Computed values

DFT (PBEsol) run on LuNaTe2 [R-3m] finished: hole effective mass (harmonic mean over directions) = 0.280 m_e, Hill shear modulus = 20.72 GPa, modulus of elasticity (Hill average) = 51.52 GPa, elastic modulus C11 = 71.16 GPa, elastic modulus C12 = 18.61 GPa
r2SCAN meta-GGA run on Sn2BeMgAs4 [I-4] finished: hole effective mass (harmonic mean over directions) = 0.178 m_e
r2SCAN+D3(BJ)-ATM run on Sr3CaH8 [I4/mmm] finished: hole effective mass (harmonic mean over directions) = 0.346 m_e
r2SCAN+D3(BJ) run on Hf2SnS3Se3 [P3m1] finished: hole effective mass (harmonic mean over directions) = 0.286 m_e
HSE06 hybrid DFT run on Cd3HgS3Te [R3m] (remark: doubtful: the gap is so narrow that the bands may be inverted) finished: hole effective mass (harmonic mean over directions) = 0.160 m_e
HSE06 hybrid DFT run on Ba4AsSbBr2 [P2/m] (remark: doubtful) finished: hole effective mass (harmonic mean over directions) = 0.785 m_e
LMBJ run on AgPtPdS3 [C2/m] finished: hole effective mass (harmonic mean over directions) = 1.039 m_e
HSE06 hybrid DFT run on BiAuO2 [C2/m] finished: hole effective mass (harmonic mean over directions) = 1.378 m_e, Hill shear modulus = 19.11 GPa, modulus of elasticity (Hill average) = 50.16 GPa, Poisson's ratio (Hill) = 0.313, polycrystalline longitudinal sound velocity = 2.670 km/s, transverse elastic wave velocity in the polycrystal = 1.394 km/s
PBEsol+D3(BJ) run on Zn3BeTeS3 [R3m] finished: hole effective mass (harmonic mean over directions) = 0.371 m_e
r2SCAN meta-GGA run on AlLiRb2Cl6 [Fm-3m] (remark: doubtful) finished: hole effective mass (harmonic mean over directions) = 1.329 m_e
MVS run on LiNbO3-type magnesium metasilicate finished: hole effective mass (harmonic mean over directions) = 1.804 m_e
rVV10 run on InSbS3 [Cmc21] finished: hole effective mass (harmonic mean over directions) = 0.620 m_e
DFT (PBEsol) run on TiSi3C4 [R3m] finished: hole effective mass (harmonic mean over directions) = 0.731 m_e, Hill shear modulus = 86.21 GPa, modulus of elasticity (Hill average) = 226.8 GPa, elastic modulus C11 = 413.0 GPa, elastic modulus C12 = 113.4 GPa
r2SCAN+rVV10+SOC run on CsNa2InCl6 [R3] (remark: doubtful) finished: hole effective mass (harmonic mean over directions) = 2.469 m_e
r2SCAN meta-GGA run on ZnCaLi2Rb2Se4 [C222] finished: hole effective mass (harmonic mean over directions) = 0.999 m_e
rVV10 run on As2S2Te [R3m] finished: hole effective mass (harmonic mean over directions) = 0.303 m_e
r2SCAN+rVV10 run on Au3RbTe2 [P-3m1] finished: hole effective mass (harmonic mean over directions) = 0.449 m_e
rVV10 run on Ti3HfN4Br4 [Pm] finished: hole effective mass (harmonic mean over directions) = 0.975 m_e, Hill shear modulus = 22.27 GPa, modulus of elasticity (Hill average) = 58.94 GPa, maximum zone-centre phonon frequency ω_max of the modelled cell = 684.3 cm⁻¹, formation energy referenced to the R-3m phases of TiNBr and HfNBr = 12.18 meV atom⁻¹, Poisson's ratio (Hill) = 0.323
r2SCAN-L run on Zn2Cd2Mg2Se5S [C2] finished: hole effective mass (harmonic mean over directions) = 0.418 m_e
r2SCAN+SOC run on BiLaRb2S4 [P2/m] finished: hole effective mass (harmonic mean over directions) = 0.705 m_e
r2SCAN+D3(BJ)-ATM run on GaInCu2S4 [I-42m] finished: hole effective mass (harmonic mean over directions) = 0.366 m_e
r2SCAN+rVV10 run on Ti3ZrS8 [R-3m] (remark: doubtful: the gap is so narrow that the bands may be inverted) finished: hole effective mass (harmonic mean over directions) = 0.260 m_e
r2SCAN+D3(BJ)+SOC run on Zn2HgSSe2 [P3m1] finished: hole effective mass (harmonic mean over directions) = 0.185 m_e
r2SCAN+D3(BJ) run on MgBa2B2S6 [C2/m] finished: hole effective mass (harmonic mean over directions) = 0.751 m_e